Task: estimate the r2SCAN on HSE06 geometries result for the (F_C + V_Si) complex in 4H-CSi (4H polytype, charge 0, spin 1/2, on the hexagonal site of C and the quasi-cubic site of Si, about C1 symmetry, nucleus: Si with 4 C at 1.83 to 1.90 Å, 1.83 Å from the atom with the most spin, the 3rd highest in isotropic coupling's size of 3 such) (remark: the isotropic part lacks core polarization).
Answer: isotropic ²⁹Si hyperfine parameter A_iso 26.8 MHz and anisotropic ²⁹Si hyperfine constant b (A∥ = a + 2b) -1.26 MHz

Task: estimate the HSE result for a Si dangling bond (backed by three Si, a centre of the Pb family) with N in place of the Si near the interface of SiO2/Si0.75Ge0.25(110) strained to Si (distance from interface 2 into the Si0.75Ge0.25: 0.8 Å) (remark: one site in one model).
Answer: total spin magnetic moment (q = 0) 0.00 μB, length of the shortest bond formed by the N atom, with Si, charge state 0 1.809 Å and IAO partial charge on N (charge state 0) -1.01 e

Task: estimate the rev-vdW-DF2 result for the elementary step CH2CCH* → CH2C* + CH* on TiN(100) with mixed N/Ti termination (remark: this method missed its lab check).
Answer: transition-state energy relative to the adsorbed reactant 1.90 eV

Task: estimate the r2SCAN+rVV10 result for a 5-layer stack of BN in Ab Ca Bc Ab Ba stacking (sites lettered from the bottom, anions in capitals) (remark: not checked against measurements).
Answer: mean on-site electrostatic potential of layer 5 with respect to that of layer 4 (layers labeled from the bottom) -26.9 mV and Δn_e transferred upwards from layer 4 to layer 5 0.14 ×10¹² cm⁻²